Calculated properties

gaseous AlHEt (name: ethylhydridoaluminium) was studied in ωB97M-V//ωB97X-D3(BJ), where its Al 3p share of the extra electron's orbital in the relaxed anion equals 47 %, its Al 3s share of the extra electron's orbital in the relaxed anion equals 30 %, its H 1s share of the extra electron's orbital in the relaxed anion equals 8 %, its C 2p share of the extra electron's orbital in the relaxed anion equals 7 %, its share of the extra electron's orbital in the relaxed anion that lies outside the free atoms' occupied shells equals 6 % and its root-mean-square radius of the extra electron's orbital in the relaxed anion equals 2.1 Å.

gaseous AlH2(NCO) (name: dihydrido(isocyanato)aluminium) was studied in ωB97M-V//ωB97X-D3(BJ), where its Al 3p share of the extra electron's orbital in the relaxed anion equals 68 %, its Al 3s share of the extra electron's orbital in the relaxed anion equals 15 %, its H 1s share of the extra electron's orbital in the relaxed anion equals 7 %, its share of the extra electron's orbital in the relaxed anion that lies outside the free atoms' occupied shells equals 5 % and its root-mean-square radius of the extra electron's orbital in the relaxed anion equals 2.2 Å.

gaseous AlH2(SiMe3) (name: dihydrido(trimethylsilyl)aluminium) was studied in ωB97M-V//ωB97X-D3(BJ), where its Al 3p share of the extra electron's orbital in the relaxed anion equals 78 %, its Al 3s share of the extra electron's orbital in the relaxed anion equals 8 % and its root-mean-square radius of the extra electron's orbital in the relaxed anion equals 2.3 Å.

gaseous AlH2(NHtBu) (name: (tert-butylamido)dihydridoaluminium) was studied in ωB97M-V//ωB97X-D3(BJ) (remark: the ion is at best metastable), where its Al 3p share of the extra electron's orbital in the relaxed anion equals 63 %, its Al 3s share of the extra electron's orbital in the relaxed anion equals 12 %, its N 2p share of the extra electron's orbital in the relaxed anion equals 8 %, its H 1s share of the extra electron's orbital in the relaxed anion equals 6 %, its share of the extra electron's orbital in the relaxed anion that lies outside the free atoms' occupied shells equals 8 % and its root-mean-square radius of the extra electron's orbital in the relaxed anion equals 2.4 Å.